Pt8B3C (P4/mmm, #123)
functional: DFT-HSE06
remark: without LO-TO splitting
maximum zone-center phonon frequency (no LO-TO splitting): 477 cm⁻¹

SrAuSb (P-6m2)
functional: DFT-r2SCAN
formation energy: -1.01 eV atom⁻¹

MgYPt4 (F-43m, #216)
functional: WC
computed E_gap: 0.00 eV

In2Ga2PSb3 (R3m, #160)
functional: DFT-r2SCAN
remark: without LO-TO splitting
maximum zone-center phonon frequency (no LO-TO splitting): 334 cm⁻¹

Ga3PAs2 (I4/mmm, #139), keeping the In3PAs2 lattice
functional: DFT-r2SCAN
mean NN distance: 2.532 angstrom
mean distance between the gallium site and the 6 closest atoms: 2.815 angstrom

Ba4As2HBr (R-3m), +3% biaxial strain in the (0001) plane
functional: SOGGA
computed direct band gap: 1.313 eV

V4Mo (R-3m, #166), P = 4 GPa
functional: PET-OMAD-S (machine-learned potential)
remark: without LO-TO splitting
maximum zone-center phonon frequency (no LO-TO splitting): 266 cm⁻¹

ordered Cd0.4Zn0.6Te (I-4m2, #119)
functional: MACE-MPA-0 (machine-learned potential)
cell volume per atom: 32.5 Å3/atom

Ta2W3Ru4 (P-3m1, #164)
functional: AM05
formation energy: 0.08 eV atom⁻¹

LiAu2ZnAl (P3m1, #156), keeping the MgAu2ZnAl lattice
functional: DFT-HSE06
density of states N(E) averaged over approximately EF ± 0.2 eV: 0.313 states/eV per atom

TaWNiCu (Pmmm, #47)
functional: mBEEF
formation energy: 0.09 eV atom⁻¹

TiNiSi4 (R-3m, #166)
functional: DFT-HSE06
lowest zone-centre optic mode frequency (negative when imaginary): 154.6 cm⁻¹